Calculated properties

1. IrB (space group P6$_3$/mmc, hexagonal), Al substituting for B, 1 of 16 replaced: r²SCAN+rVV10 (remark: doubtful: it includes the strain energy of another functional's geometry) energy of substitution 0.79 eV
2. SnAg$_2$InBi (space group P3m1, trigonal): PET-MAD-S 1.6 (machine-learned potential) cell volume per atom 25.4 Å3/atom
3. PbTe$_2$ (space group Pa-3, cubic), (001) surface plane, 11.4-Å-thick slab: HSE06 calculated E$_g$ 0.90 eV
4. InB3P2As2 (space group Amm2): BEEF-vdW density of states N(E) averaged over approximately E$_F$ ± 0.4 eV 0.046 states/eV per atom
5. fergusonite GdTaO$_4$ (space group C2/c, monoclinic), F substituting for O (4-fold site), 6.25% F doping: DSH (remark: doubtful: the run may have ended in a false, metastable or unconverged electronic or spin state) net spin magnetic moment per cell 27 μ_B
6. RbMnVBr$_6$ (space group P312, trigonal), (11-20) surface plane, 10.0-Å-thick slab: PBEsol surface formation energy 0.17 J m-2
7. Nb3Rh (space group Pm-3n), Au substituting for Rh, 25% Au: HSE06 density of states N(E) averaged over approximately E$_F$ ± 0.4 eV 0.736 states/eV per atom
8. V$_3$RuRh$_4$ (space group Amm2, orthorhombic), Ti substituting for vanadium (site 1 of 3), 1 of 12 replaced: r²SCAN spin polarization ratio near the Fermi energy 6.65 %, maximum local spin moment 1.152 μ_B